Computed values

Task: estimate the PBEsol+DMFT result for CoNiAgIr (Pmm2) (+1% uniaxial strain along [010], other dimensions held).
Answer: maximum PM-phase persistent d-shell moment 1.272 Bohr magnetons, largest instantaneous d-shell magnetic moment 1.794 Bohr magnetons and quasiparticle mass enhancement 1/Z 2.752

Task: estimate the PBEsol+DMFT result for Co2 Fe1 Ir6 Zr3 (C2/m, #12) (remark: not the ground state).
Answer: maximum PM-phase persistent d-shell moment 1.853 Bohr magnetons, largest instantaneous d-shell magnetic moment 2.345 Bohr magnetons and quasiparticle mass enhancement 1/Z 2.293

Task: estimate the PBEsol+DMFT result for Ge1 V1 (P2_13, #198).
Answer: maximum PM-phase persistent d-shell moment 0.199 Bohr magnetons, largest instantaneous d-shell magnetic moment 1.911 Bohr magnetons and quasiparticle mass enhancement 1/Z 1.293

Task: estimate the PBEsol+DMFT result for Ir1 Ni1 Si2 Zr1 (I-4m2, #119).
Answer: maximum PM-phase persistent d-shell moment 0.088 Bohr magnetons, largest instantaneous d-shell magnetic moment 1.000 Bohr magnetons and quasiparticle mass enhancement 1/Z 1.100